DFT results

Q: What does HSE06@PBE give for a P atom occupying an O lattice site (P$_{\mathrm{O}}$) (site 2 of 3) in thortveitite-type As$_{2}$Mg$_{2}$O$_{7}$ (space group C2/m) (7.14% P) (remark: doubtful)?
A: The calculated largest energy gap near the Fermi level is 1.243 eV.

Q: What does LDA give for a N atom occupying an O lattice site (N$_{\mathrm{O}}$) (next to 1 Sb) in BiCs$_{2}$O$_{4}$Sb (space group C2) (6.25% N) (remark: doubtful: it relaxed to a cell whose proportions differ from the given one's by over 8%)?
A: The net spin magnetization integrated over the cell is 1 μB and the maximum spin magnetic moment on a single atom is 0.426 μB.